compound & functional & C-H separation at the saddle point for the dissociating bond [Å] & H-O separation at the saddle point for the nascent bond [Å] & magnitude of the TS imaginary frequency with the slab atoms held fixed [cm^-1] & total net Bader charge of the adsorbed species in the TS geometry [e] & change in forward activation energy on including zero-point energy [eV] \\
\hline
the reaction CH3C(C)CH2* + O* → CH3C(C)CH* + OH* on Mo(110) & rev-vdW-DF2 & 1.51 & 1.20 & 1299 & -2.05 & -0.10 \\
the reaction cyclo[C(CHC)CH(O)CHCCHCH]* + O* → cyclo[C(CHC)CH(O)CHCCCH]* + OH* on Ru(10-11) & rev-vdW-DF2 & 1.48 & 1.19 & 1396 & -2.25 & -0.13 \\